DFT results

[PBE0-D3(BJ)//ωB97X-D3(BJ)] reaction of SiF4 with (CH3)2NNH2 to form SiF3NHN(CH3)2 and HF in the gas phase (remark: the same calculation in ωB97M-V missed its lab check on activation energies): ΔH‡(298 K) relative to separated reactants on the singlet surface = 92.2 kJ mol⁻¹
[PBEsol on rescaled r2SCAN geometries] Ag [Fm-3m], interstitial Cl, most stable site, Cl next to 6 Ag, Cl taken from Cl2 gas (remark: not checked against measurements): solution energy E_sol excluding zero-point energy = 2.37 eV, solution energy with zero-point vibrational energy (ZPVE) evaluated at the r2SCAN level = 2.40 eV
[r2SCAN] Ti2CN [I41/amd], substitutional Os on the Ti site (Os_Ti), an ordered alloy: net Bader charge of osmium = 0.97 e, atomic magnetic moment of osmium = 0 μB, relaxation volume = 0.2 Å³, minimum Os-C distance = 2.06 Å, minimum Os-N distance = 2.16 Å
[transition-state theory on r2SCAN+rVV10] lone gallium adatom on monolayer MoS2 (remark: this method missed its lab check on barriers; the program warned about an electronic state; may depend on the cell and k-mesh; only a scale, as the barrier is under 3 kT): hop frequency per pathway in the easiest direction at 400 °C = 3e+11 s⁻¹
[HSE06] As vacancy near the heterointerface of In0.5Al0.5As grown pseudomorphically on In0.5Ga0.5As(001), 9.5 Å into the In0.5Ga0.5As from interface 2, at a site bonded to 2 Ga + 2 In (remark: one site in one model; one charge is only metastable; not converged with the cell's size; this method missed its lab check): ε(+1/-1) − E_VBM, In0.5Ga0.5As = 0.73 eV, E_c − E(+1/-1), In0.5Ga0.5As = -0.22 eV, ε(+1/-1) − E_VBM, In0.5Al0.5As = 0.95 eV, E_c − E(+1/-1), In0.5Al0.5As = 0.38 eV, ε(0/-1) − E_VBM, In0.5Ga0.5As = 0.68 eV, E_c − E(0/-1), In0.5Ga0.5As = -0.17 eV
[DD-r2SCAN] Si, O-Te pair (O_i–Te_Si), net spin 1 μB at charge +1 and 0 μB at charge 0 (remark: depends on the cell's size): (1+/0) donor level above the valence band = 1.00 eV, (1+/0) donor level below the conduction band = 0.14 eV
[PBE0-D3(BJ)//ωB97X-D3(BJ)] ligand redistribution TiH3Cl(g) + SiH4(g) → TiH4(g) + SiH3Cl(g) (remark: not checked against measurements; the saddle lies below the separated products): ΔH‡(298 K) relative to separated reactants on the singlet surface = 78.2 kJ mol⁻¹
[PBEsol] Hf-doped Σ5 (001) twist grain boundary in fcc Cu, one solute atom per 0.64 nm² (remark: only its sign in r2SCAN was checked against measurements; may depend strongly on the coverage): Rice-Wang embrittlement energy per solute atom, signed negative for embrittlers and positive for cohesion enhancers, solute at its lowest-energy site on either fracture surface = 0.54 eV
[HSE06 band edges on the r2SCAN+rVV10 line-up] MFM capacitor at V = 0 (film: Pca21 Hf0.5Zr0.5O2 (001), both electrodes: TiB2 (0001) with Ti termination), 8 cation planes thick, ordered alloy, AlB2-type TiB2 strained to fit the film, abrupt single-domain model, polarization counted from cubic fluorite (remark: this method missed its lab check; a band edge is near the Fermi level in r2SCAN+rVV10, so carriers may spill into the film; electrons in the film probably pin an interface's barrier): Schottky barrier for electrons Φ_Bn (P toward the contact) = 0.56 eV
[r2SCAN with HSE06 band edges] rhombohedral BaTiO3 [R3m], substitutional P on the O site (P_O) (remark: the host's gap is unsure; this method missed its lab check): (3+/1−) transition level above the valence band = 2.69 eV, (3+/1−) transition level below the conduction band = 1.27 eV
[optB88-vdW//rev-vdW-DF2] N2 adsorbed on Al-terminated NiAl(100) (remark: the same calculation in rev-vdW-DF2 missed its lab check on binding energies): Gibbs adsorption energy within the harmonic approximation at 200 °C and 10 Pa = 0.12 eV, Gibbs adsorption energy within the harmonic approximation at 300 °C and 10 Pa = 0.37 eV, Gibbs adsorption energy within the harmonic approximation at 400 °C and 10 Pa = 0.62 eV
[BEEF-vdW on rescaled rev-vdW-DF2 geometries] S in place of one Si atom in the top plane of the Co/Si-terminated CoSi2(110) surface (remark: the same calculation in rev-vdW-DF2 missed its lab check on pure metals): E_f(S_Si) referenced to H2S(g) − H2(g) and solid Si = -0.50 eV, seg. energy (ref. like site at depth 3.8 Å, negative favors this site) = -1.51 eV
[PBE0-D3(BJ)/SMD//B3LYP-D4] the aqueous reaction HCl + GeF3(NH2) → NH3 + GeF3Cl, undissociated molecules at 1 mol/L in pure water, no explicit solvent (remark: checked against only a few measurements): free energy of reaction ΔG_r (T = 25 °C) = -14.4 kJ mol⁻¹
[r2SCAN] planar-constrained hexagonal h-Al0.75Sc0.25N doped with Si on 6.25% of cation sites and charge-balanced by 2.08% cation vacancies, clamped to the wurtzite phase's (0001) plane at +2% biaxial strain, one quasi-random Al32Sc12Si3N48 cell (remark: the same calculation in HSE06 missed its lab check): computed bandgap (counting any defect levels) = 2.23 eV
[PBEsol on HSE06 geometries] ordered Hf0.5Zr0.5O2 [Pc], O-W pair (O_i–W_Hf), polar orthorhombic phase, Hf and Zr in alternate (001) planes, charge +1, spin 1/2, about C1 symmetry, nucleus: Hf with 7 O at 2.02 to 2.25 Å, 3.14 Å from the atom with the most spin (remark: this charge is never the stable one): site spin magnetisation (Voronoi-cell integration) = -0.003 electrons
[HSE06 ΔSCF on r2SCAN+rVV10 geometries] (-111)-oriented monoclinic ZrO2 after surface hydroxylation (4.5 × 10¹⁴ OH/cm² in bridging sites), N atom (bonded to 2 C and Ti; one of 2 alike) of intact adsorbed Ti(NMe2)4, coverage 0.75 per nm² (remark: its lab check passed, but had no case like this; a bond of the surface opens): binding energy E_b of the nitrogen 1s level with respect to the vacuum level of the surface without adsorbates (calibrated to one measured line) = 402.52 eV
[LAK ΔSCF on r2SCAN geometries] amorphous In-Ga-Zn-O (In:Ga:Zn = 3:1:2), O atom (neighbours Ga at 1.85 Å (which has 4 O), Zn at 2.00 Å (3 O), In at 2.05 Å (5 O), Zn at 2.42 Å (6 O); 2.78 Å from the defect) at an O vacancy (charge 0; the missing O was bonded to 1 In and 2 Zn; nearest metals Zn at 1.7 Å, Zn at 1.8 Å, In at 1.8 Å, In at 3.2 Å and Ga at 3.5 Å) (remark: not checked against measurements; a learned potential made the glass): O 1s chemical shift in binding energy, referenced to the average of all O sites in the defect-free film = 0.36 eV
[PBEsol] GaN [F-43m], in shear on (111) along [11-2], other stresses relaxed (remark: the same calculation in r2SCAN missed its lab check; another distortion may set in much earlier): ideal shear strength (ISS) taken as the first peak in true stress = 16.1 GPa
[RPBE ΔSCF on r2SCAN+rVV10 geometries] bare Co(0001), surface Co atom (bonded to 9 Co, and to Cl and Al of the adsorbate; level with the adsorbate-free surface's top heavy atom) beside intact adsorbed AlMe2Cl, coverage 1.19 per nm² (remark: its lab check passed, but had no case like this; partly dissociated, with a bond stretched by over 18%; its calibration, in a metal, may not carry over; at best metastable, as a reacted form is lower; about the mean of a spin-split line): BE(Co 2p3/2) relative to the Fermi edge with single-line experimental calibration = 778.15 eV
[LAK on r2SCAN geometries] GaAs (F-43m) with F on 3.12% of the As sites (6.9×10²⁰ cm⁻³), periodic array of neutral dopants, at the undoped r2SCAN lattice, site symmetry mm2, no spin-orbit coupling (remark: not checked against measurements; one dopant per cell can't show mixed charge states): host-band free-carrier count per dopant = 0.00
[r2SCAN+rVV10] a-SiCN:H (21 at.% H, Si46N32C26H28), reaction Si-H + HBr → Si-Br + H2 of one molecule with one Si-H bond, at one 1.49 Å bond picked for a low transition state, with the attacked Si bonded to H at 1.49, N at 1.77, C at 2.01 and C at 2.08 Å, and the leaving H to 1 Si, in the product (remark: the glass is a bond-switching model; the molecule splits at another bond first): Bader charge on the attacked Si atom = 2.61 e, net atomic charge of the molecule's Br from Bader analysis = -0.70 e
[PBEsol] tetragonal (P42/nmc) HfO2 co-doped with 3.12 at.% Y and 3.12 at.% P (cation basis), stress-free, one quasi-random Hf30YPO64 cell (remark: not checked against measurements): shortest cell edge in the pseudocubic setting = 5.059 Å, second-longest pseudocubic lattice parameter = 5.063 Å, longest pseudocubic axis = 5.171 Å
[PBEsol ΔSCF on r2SCAN geometries] α-Al2O3, Cu-N pair (Cu_i–N_O), charge 0, atom: Cu with 1 N at 1.92 Å, 5 O at 2.04 to 2.18 Å and 2 Al at 2.16 to 2.20 Å, part of the defect (remark: such values missed their lab check, which had only other elements): Cu 2p core-level shift with respect to Cu_Al in the -2 charge state = 2.13 eV
[DD-RSH-CAM] zincblende BP, substitutional Ca on the B site (Ca_B) (remark: this method missed its lab check on levels): ZPL position for hole capture by a center of charge -1 = 1.42 eV, reorganisation energy λ for hole capture by a centre of charge -1 = 0.16 eV, average vibrational quantum for hole capture by a center of charge -1 = 54 meV, lower-bound Huang-Rhys factor for capture of a hole by the defect with charge -1 = 3.0, classical nonradiative hole-trapping barrier (defect charge -1 before capture) = 2.41 eV, peak emission energy E_em for hole capture at charge -1 (if radiative) = 1.26 eV
[r2SCAN ΔSCF on HSE06 geometries] SiO2-covered Si3N4, Si atom (bonded to 3 O at 1.61 to 1.65 Å and 1 Si at 2.43 Å; 1.3 Å from the defect's centre; 5.3 Å into the amorphous SiO2 from the other interface) at an O vacancy (charge 0; 5.2 Å into the amorphous SiO2 from the interface) in a stack (remark: atoms' shifts narrowly missed their lab check; one small model of the interface; the frozen core made Si's shifts 12% too large in test molecules): Si 2p chemical shift relative to the same atom in the absence of the defect = -0.62 eV
[LAK on r2SCAN geometries] ZnTe (F-43m) with Br on 6.25% of the Te sites (1.1×10²¹ cm⁻³), periodic array of neutral dopants, at the undoped r2SCAN+rVV10 lattice, no spin-orbit coupling (remark: not checked against measurements): E_c(L) − E_CBM in the undoped host = 0.256 eV, change in L-valley energy upon doping, measured from the conduction band edge = 0.212 eV
[HSE06] tetragonal SrTiO3, substitutional Mn on the Ti site (Mn_Ti), net spin 3 μB at charge 0 and 4 μB at charge -1 (remark: depends on the cell's size; may include a distortion of the host itself; such energies were too low in their lab check): vertical photoionisation energy for electron release from charge state -1 = 2.54 eV, E_em^vert (h⁺ capture, initial q = -1) = 0.81 eV
[PBEsol] one adsorbed Al atom on a (0001)-oriented Ru substrate compressed by 3% along both in-plane directions (remark: not checked against measurements): surface migration energy by the hopping mechanism, easiest direction = 0.131 eV
[r2SCAN+rVV10//rev-vdW-DF2] Al(C2H5)3 adsorbed on the mixed aluminum/scandium-terminated (111) face of Al3Sc already covered with 3.4 N(CH3)2 species per square nanometer, 1.16 nm² cell (remark: a rough estimate, and no saddle): penetration barrier through the adlayer, relative to the gas-phase molecule = 0.42 eV
[harmonic transition-state theory on r2SCAN+rVV10//rev-vdW-DF2] the reaction Al(C2H5)2Cl* → Al(C2H5)Cl* + C2H5* on Al/Ru-terminated RuAl(110) (remark: the same calculation in rev-vdW-DF2 missed its lab check on barriers; the slab's lower magnetic state isn't used): log₁₀ of the forward rate constant k_f (s⁻¹) at 200 °C = 10.5, log₁₀ of the forward rate constant k_f (s⁻¹) at 300 °C = 11.0, log₁₀ of the forward rate constant k_f (s⁻¹) at 400 °C = 11.3, log10 k_b (s⁻¹ per site, unit coverages) at 300 °C = 8.4, log₁₀ of the surface reaction probability per collision from the gas phase at 300 °C = 0.0
[ωB97M-V with measured sublimation enthalpies and rev-vdW-DF2's formation energy of the solid] reaction 3 MoBr4(g) + 5 SiH3CH3(g) → Mo3Si(s) + 4 SiHBr3(g) + 11/2 H2(g) + 5 CH3(g) (remark: this method missed its lab check): Δ_rH(298 K) = -0.70 eV
[harmonic transition-state theory on rev-vdW-DF2] reaction Ni(CH2CHCH2)(Cp)* → Ni(cyclo[CCHCHCHCH])(CH2CHCH2)* + H* on Si-terminated NiSi2(111) precovered with 2.6 N(CH3)2 per nm², 1.15 nm² cell (remark: this method missed its lab check on clean surfaces' barriers; may be too fast, as any rise to the separated fragments isn't counted): log₁₀ of the forward rate constant k_f (s⁻¹) at 200 °C = 2.5, log₁₀ of the forward rate constant k_f (s⁻¹) at 300 °C = 4.3, log₁₀ of the forward rate constant k_f (s⁻¹) at 400 °C = 5.6, log₁₀ of the reaction probability per gas-surface collision at 300 °C, without blocking by the layer = -3.6